Relaxed structures from a DFT study of the aqueous cleavage of the Al-O bond of [Al(OH)3-OSi(OH)3]⁻ (a cluster model of a silicate of Al) by HF with H3O⁺; 3 further explicit waters, its parts already together

They can include metastable forms and fragments. Learned potentials proposed many of the starting structures.

The reactants' complex (1 Al, 1 F, 16 H, 11 O and 1 Si atoms, singlet), relaxed in B3LYP-D4 in a continuum of water:
30
pbc="F F F"
O -1.775 -2.086 1.177
Si -1.186 -1.505 -0.23
O -2.39 -0.68 -1.042
O -0.701 -2.759 -1.196
O 0.051 -0.529 -0.076
Al 0.56 1.198 -0.091
O -0.632 1.548 1.443
O 1.67 0.753 -1.666
O 2.042 0.738 1.106
F -1.167 -0.366 2.988
O 1.08 -1.494 -2.994
O -0.98 1.619 -1.331
O 1.097 2.913 -0.108
O 1.383 -0.832 3.106
H -1.602 -1.47 1.953
H -3.305 -0.755 -0.734
H 0.451 -2.02 -2.451
H -0.459 2.352 1.954
H 1.538 -1.764 2.891
H 1.826 0.12 1.875
H -0.854 0.8 2.096
H 2.528 1.492 1.473
H 0.39 -0.723 3.117
H 1.881 1.459 -2.296
H -1.681 0.92 -1.314
H -1.424 2.468 -1.179
H 0.972 3.398 -0.934
H 1.428 -0.064 -2.191
H 0.619 -1.337 -3.832
H -1.359 -3.394 -1.515
